Calculated properties

According to r2SCAN meta-GGA, NiInCr₄S₈ (F4̄3m, #216) has an average Bader charge of Ni of 0.64 e, an average Bader charge of In of 1.36 e, an average Bader charge of Cr of 1.40 e and an average Bader charge of S of -0.95 e. According to r²SCAN+rVV10, RbTl₂F₃ (Pmc2₁, #26) has a Rb 4p electron count per atom (filled states) of 5.9, a band center ε_4p − E_VBM of occupied Rb states of -8.86 eV, a Tl 6s electron count per atom (filled states) of 1.7, a band center ε_6s − E_VBM of occupied Tl states of -2.91 eV, a Tl 6p electron count per atom (filled states) of 0.7 and a band center ε_6p − E_VBM of occupied Tl states of -2.98 eV. According to r2SCAN meta-GGA, Ti6C2O3N (C2/m) has a 450 nm reflectance of 49 %, a 550 nm reflectance of 62 %, a 633 nm reflectance of 65 % and a 650 nm reflectance of 65 %. According to r²SCAN+rVV10, Cu2P8Se3Br2 (Pbcm) has an average electron effective mass of 0.82 mₑ. According to r2SCAN meta-GGA, RbHgF2 (Pm) has an E_f of -2.1 eV/atom. At the r2SCAN meta-GGA level, Sr₂ScS₃ (P3̄m1, #164) shows an unscreened free-carrier plasma energy ħω_p of 2.83 eV, a minimum unscreened plasma energy over polarizations of 1.27 eV, a lowest-energy plasmon of 1.65 eV, an onset of interband transitions of 0.83 eV, a width of the transparency window above the plasmon of 0.00 eV and a percentage of solar radiation absorbed by an opaque slab of 69 %. According to r2SCAN meta-GGA, ZrNi₈Au₃ (R3m, #160) has a calculated Eg^SOC of 0.00 eV. At the r2SCAN meta-GGA level, Cu₄Au₃Zn₄ (Immm, #71) shows an ε2^inter(3 eV) of 8.4 and an ε2^inter(5 eV) of 5.4. At the r2SCAN meta-GGA level, ZrRuGa₅ (P4/mmm, #123) shows a Ru quadrupolar coupling magnitude of 14.3 MHz and a position of the highest-frequency peak in the ruthenium NQR spectrum of 4.30 MHz. According to r²SCAN+rVV10, indium telluride chloride (P2₁/c, #14) has a bulk modulus B of 18 GPa. According to r2SCAN meta-GGA, Gd₂AlGe₂ (C2/c, #15) has a first-neighbor distance r(Al–Ge) of 2.63 Å and a first-neighbor distance r(Gd–Ge) of 3.05 Å. According to r2SCAN meta-GGA, Ca₂Ir₃PtGa₄ (P4̄m2, #115) has an ε2^inter(0.5 eV) of 44, an ε2^inter(0.75 eV) of 49, an ε2^inter(1 eV) of 41, an ε2^inter(1.25 eV) of 28, an ε2^inter(1.5 eV) of 26 and an ε2^inter(2 eV) of 22. According to r²SCAN+rVV10, Cs₆UO₆ (R3̄, #148) has an oxygen electric field gradient (Vzz) of 1.49 ×10²¹ V/m², a η of the EFG at O of 0.08, an O quadrupolar coupling magnitude of 0.921 MHz and a position of the highest-frequency peak in the oxygen NQR spectrum of 0.276 MHz. At the r2SCAN meta-GGA level, La3Ga3Si (Imm2) shows a cell volume per atom of 26 Å^3/atom. At the r²SCAN+U level, Ca2FeSbO6 (P21/m) shows an E_f of -2.5 eV/atom. At the r2SCAN meta-GGA level, Cs₂RhU₃O₁₂ (R3̄m, #166) shows an average electron effective mass of 16.00 mₑ.